First-principles data

* α-Ti3SiC2(0001)/tetragonal CuGaS2(101) stack: r2SCAN+rVV10 shortest film–substrate distance 2.35 Å, interface dipole Δ -0.165 eV
* Pm-3m TmTl(110) on F-43m LiAlSi(110): r2SCAN+rVV10 shortest film–substrate distance 2.70 Å, interface dipole Δ 0.164 eV
* Cmcm V2B3(010) on Pna21 ZnCl2(010): r2SCAN+rVV10 shortest film–substrate distance 2.28 Å
* fcc Pt(100)/monoclinic TaON(111) stack: r2SCAN+rVV10 shortest film–substrate distance 2.02 Å, interface dipole Δ 0.615 eV
* fcc Au(110)/β-BaCu4S3(011) stack, coincidence cell 2: r2SCAN+rVV10 shortest film–substrate distance 2.46 Å, interface dipole Δ 0.588 eV
* cubic ScSe(100)/h-YInO3(10-10) stack: r2SCAN+rVV10 shortest film–substrate distance 1.87 Å, interface dipole Δ 0.168 eV
* tetragonal ZnGeAs2(100)/cubic Si(100) stack, coincidence cell 2: r2SCAN+rVV10 shortest film–substrate distance 2.37 Å
* cubic ZrIr3(110)/orthorhombic P(010) stack: r2SCAN+rVV10 shortest film–substrate distance 2.21 Å, interface dipole Δ 0.374 eV
* bcc Na(110)/cubic RbI(100) stack, coincidence cell 3: r2SCAN+rVV10 shortest film–substrate distance 3.43 Å, interface dipole Δ 0.899 eV
* Fd-3m YNi2(111) on R-3c Cr2O3(0001): r2SCAN+rVV10 shortest film–substrate distance 2.20 Å, interface dipole Δ 0.370 eV
* monoclinic NbAs2(20-1)/cubic BaO(100) stack: r2SCAN+rVV10 shortest film–substrate distance 3.27 Å, interface dipole Δ 1.72 eV
* β′-TaRu(110)/rhombohedral Al4C3(0001) stack: r2SCAN+rVV10 shortest film–substrate distance 2.29 Å, interface dipole Δ 1.71 eV